First-principles data

Ag₆Al in No. 148; SevenNet-0 (machine-learned potential); mean atomic volume: 17.6 Å³/atom